First-principles data

At the AM05 level, LaHg₂ (P6/mmm) (under biaxial strain of -3% in the (0001) plane, other dimensions fixed) shows a density of states within about 0.2 eV of the Fermi level of 0.772 states/eV per atom, a mean Fermi velocity of 4.889 10⁵ m/s, an energy relative to the unstrained cell of 38.20 meV/atom and a mean in-plane stress, positive in tension of -9.026 GPa.
At the LAK level, CoPt₂Si₆ (Immm) (external pressure of 2.5 GPa) shows a density of states within about 0.2 eV of the Fermi level of 0.144 states/eV per atom.
At the PBEsol level, Cd₅SeTe₄ (I4/mmm) ([110] axis strained uniaxially by +2%) shows a density of states within about 0.2 eV of the Fermi level of 0.444 states/eV per atom, an energy relative to the unstrained cell of 2.534 meV/atom and a uniaxial stress, positive in tension of 1.548 GPa.
According to PBEsol, MnFeCo₃Ni₃ (P4mm) has a density of states within about 0.2 eV of the Fermi level of 1.226 states/eV per atom, a spin polarisation near the Fermi level of -1.74 % and a largest spin moment on one atom of 2.641 μB.
According to r2SCAN+rVV10, Ir₂PtNiSi₄ (Amm2) has a density of states within about 0.2 eV of the Fermi level of 0.262 states/eV per atom.
According to LDA, AgMg₃ (P6₃/mmc) (using the AgPb₃ cell parameters) (remark: doubtful) has a density of states within about 0.2 eV of the Fermi level of 0.405 states/eV per atom.
According to rVV10, NiTaSe₂Te₂ (P6̄m2) has a density of states within about 0.2 eV of the Fermi level of 0.577 states/eV per atom.
At the PBE+D3(BJ) level, SnPtSe₄ (P3̄m1) (using the SnPtS₄ cell parameters) shows a density of states within about 0.2 eV of the Fermi level of 0.204 states/eV per atom, a shear modulus (Hill average) of 30.14 GPa, a Young's modulus (Hill average) of 81.11 GPa, an elastic constant C11 of 180.9 GPa, an elastic constant C12 of 78.40 GPa and an elastic constant C13 of 63.76 GPa.
According to PBEsol, PdNiGeSi (Pm) has a density of states within about 0.2 eV of the Fermi level of 0.294 states/eV per atom, a shear modulus (Hill average) of 66.39 GPa and a Young's modulus (Hill average) of 175.2 GPa.
At the PBE level, a nanosheet of VMoSe₄ (using the WMoSe₄ cell parameters) shows a density of states within about 0.2 eV of the Fermi level of 0.490 states/eV per atom, a spin polarisation near the Fermi level of -21.83 % and a largest spin moment on one atom of 0.616 μB.
At the r2SCAN level, CuZnSe2 (R3m) (+1% biaxial strain in the (0001) plane) shows a density of states within about 0.2 eV of the Fermi level of 0.499 states/eV per atom, a mean Fermi velocity of 4.435 10⁵ m/s, an energy relative to the unstrained cell of 1.628 meV/atom and a mean in-plane stress, positive in tension of 1.238 GPa.
According to PBE, Ta2NbCN2 (Pm) (+1.5% biaxial strain in the (100) plane) has a density of states within about 0.2 eV of the Fermi level of 0.237 states/eV per atom, an energy relative to the unstrained cell of 9.242 meV/atom and a mean in-plane stress, positive in tension of 8.168 GPa.
At the PW91 level, RuBiO₃ (Pm3̄m) shows a density of states within about 0.2 eV of the Fermi level of 0.749 states/eV per atom, a spin polarisation near the Fermi level of -45.17 % and a largest spin moment on one atom of 0.650 μB.
According to PBEsol, Ga₃BSb₄ (R3m) has a density of states within about 0.2 eV of the Fermi level of 0.043 states/eV per atom.
According to LDA (VWN), Hf₅C₂N₃ (C2/m) has a density of states within about 0.2 eV of the Fermi level of 0.234 states/eV per atom.
At the AM05 level, ScTe (P6₃/mmc) (remark: doubtful: the average over energy may be far from the value at the Fermi level itself, and can even change the other way) shows a density of states within about 0.2 eV of the Fermi level of 0.567 states/eV per atom.